First-principles data

a free-standing (001) film of 13 cation layers cut from rutile (P42/mnm) GeO2, bare
functional: r2SCAN+rVV10
remark: not checked against measurements
surface stress along the cell's 4.40 Å edge (positive if tensile): 5.02 N/m
surface stress perpendicular to the cell's 4.40 Å edge (positive if tensile): 5.02 N/m
magnitude of the shear surface stress along the cell's 4.40 Å edge: 7.05 N/m